Computed values

Crystal; System; Theory; Bader charge of the reacting La atom at the transition state [e]; Bader charge of the reacting F atom at the transition state [e]; Bader charge of the reacting Ga atom at the transition state [e]; Bader charge of the reacting N atom at the transition state [e]
LaF3 surface with (0001) orientation; ligand transfer F* + Ga(NMe2)3 → NMe2* + GaF(NMe2)2, which hands NMe2 to a top La atom (originally bonded to 9 F), 1.33 nm² cell; r²SCAN+rVV10; 2.31; -0.79; 1.80; -1.17